1. Hf3 S8 Zr1 (space group #166), V(S), site 18h at 0.17 0.83 0.09: HSE (remark: further charges may be stable) transition level above valence band (+2/+1) 1.62 eV, transition level below conduction band (+2/+1) 0.09 eV, transition level above valence band (+1/0) 1.68 eV, transition level below conduction band (+1/0) 0.02 eV
2. Ag1 Ga1 Se1 Te1 (space group #9), F(Se): r2SCAN+rVV10 with HSE06 band edges transition level above valence band (+1/-1) 0.73 eV, transition level below conduction band (+1/-1) 0.56 eV
3. As1 Be1 P1 Sn1 (space group #24), Cr(Sn): HSE transition level above valence band (0/-1) 0.42 eV, transition level below conduction band (0/-1) 0.96 eV, transition level above valence band (-1/-2) 1.20 eV, transition level below conduction band (-1/-2) 0.18 eV
4. alpha-Al2O3 (space group R-3c), Cl on O's site next to Zr on Al's site: PBE0 (remark: Cl_O–Zr_Al(-1) has rearranged away from the named sites; the host may rearrange around Cl_O–Zr_Al(-1); Cl_O–Zr_Al(-2) has rearranged away from the named sites; the host may rearrange around Cl_O–Zr_Al(-2)) transition level above valence band (-1/-2) 8.39 eV
5. bixbyite In2O3 (space group #206), Be(In), site 24d at 0.28 0 0.25: r2SCAN with HSE06 band edges transition level above valence band (0/-1) 1.37 eV, transition level below conduction band (0/-1) 1.23 eV
6. B1 Na1 O8 S2 (space group #13), Be(B): HSE (remark: further charges may be stable) transition level above valence band (0/-1) 1.07 eV, transition level below conduction band (0/-1) 7.18 eV
7. O4 Sn1 Sr2 (space group #64), Li(Sr): r2SCAN with HSE06 band edges transition level above valence band (0/-1) 1.17 eV, transition level below conduction band (0/-1) 3.44 eV
8. As1 Cu1 Mg1 (space group #129), Al(Mg): r2SCAN with HSE06 band edges (remark: further charges may be stable) transition level above valence band (+1/0) 0.22 eV, transition level below conduction band (+1/0) 0.01 eV
9. Pr2O2Te (space group I4/mmm), interstitial H: HSE (remark: 4f levels left out) transition level above valence band (+1/-1) 0.93 eV, transition level below conduction band (+1/-1) 1.43 eV
10. GaAlP2 (space group R3m), P vacancy, site 3a at 0 0 0.62: r2SCAN with HSE06 band edges (remark: further charges may be stable) transition level above valence band (-1/-2) 2.11 eV, transition level below conduction band (-1/-2) 0.15 eV
11. La4Si2O7S3 (space group I41/amd), Mg on La's site, site 16h at 0 0.01 0.34: DD-RSH-CAM transition level above valence band (+1/-1) 1.45 eV, transition level below conduction band (+1/-1) 2.98 eV
12. AlN (space group F-43m), praseodymium-on-aluminum substitution: r2SCAN with HSE06 band edges (remark: 4f levels left out) transition level above valence band (+1/0) 1.04 eV, transition level below conduction band (+1/0) 3.52 eV